DFT results

* CrAl<sub>3</sub> (space group I4/mmm): GGA-PBEsol (remark: not the ground state) net spin moment 0.5 μB per atom
* Ni7Al (space group Fm-3m): optB86b-vdW net spin moment 0.3 μB per atom
* Co<sub>6</sub>In<sub>5</sub>Al (space group Cmmm): r2SCAN+rVV10 net spin moment 0.4 μB per atom
* Fe<sub>7</sub>Ru (space group Fm-3m): HSE net spin moment 2.9 μB per atom
* Rh<sub>4</sub>PtNi (space group Pm): r²SCAN net spin moment 0.8 μB per atom
* chromium diarsenide (CrAs<sub>2</sub>) (space group Pnnm), spins up-up-down-down: vdW-DF-cx net spin moment 0.0 μB per atom
* Ca<sub>2</sub>NiO<sub>3</sub>Br (space group P4/nmm): rVV10 net spin moment 0.1 μB per atom
* Fe<sub>6</sub>CoNi<sub>5</sub> (space group P2/m): GGA-PBEsol net spin moment 1.6 μB per atom
* Fe<sub>10</sub>CoPd (space group C2/m), -1% uniaxial strain along [010]: r2SCAN+rVV10 net spin moment 2.5 μB per atom
* Cr<sub>7</sub>Ru (space group I4/mmm): optB86b-vdW+SOC (remark: doubtful: a missing or small moment may come from starting with too little spin, or none) net spin moment 0.0 μB per atom
* UFe2P2 (space group P4/nmm), +1.5% biaxial strain in the (001) plane: LDA (VWN) net spin moment 0.0 μB per atom
* Mn<sub>2</sub>Co<sub>4</sub>AlGe (space group P4/mmm): r2SCAN+SOC net spin moment 1.1 μB per atom
* MnMoIr<sub>6</sub> (space group P-6m2), spins parallel: r²SCAN net spin moment 0.3 μB per atom
* TaV<sub>2</sub>S<sub>4</sub>Se<sub>2</sub> (space group P3m1): rev-vdW-DF2 net spin moment 0.2 μB per atom
* Fe<sub>2</sub>CoNiGe<sub>8</sub> (space group Immm), +1.6% biaxial strain in the (010) plane: GGA-PBEsol net spin moment 0.1 μB per atom
* Hf4Ru3Co (space group Pmmm): GGA-PBEsol net spin moment 0.1 μB per atom